Calculated properties

DFT-PBEsol predicts that the band of the O-H stretch of OH bonded to Si (2 modes per cell) at the reacting site before the step O-H* + HfCp(NMe2)3 → O-Hf(C5H5)(NMe2)2* + HNMe2 on α-cristobalite SiO₂(101) slab bearing 4.9 single silanols (≡Si-OH) per square nanometer of surface (cell area 1.6 nm²) (remark: not checked against measurements; rough, from few k-points) has an absolute IR intensity A per cell (E ∥ surface, both directions summed) of 790 km/mol.
DFT-PBEsol predicts that the band of the Si-H stretch of SiH bonded to Ge and two Si (one mode per cell) at the reacting site after the step GeH4(g) → GeH3* + H* (at the two atoms of one dimer (bare Si and bare Ge)) on otherwise H-terminated Si(001)-2×1 (cell area 2.4 nm²) (remark: not checked against measurements; the product may have lower forms; rough, from few k-points) has an absolute IR intensity A per cell (E ∥ surface, both directions summed) of 56 km/mol.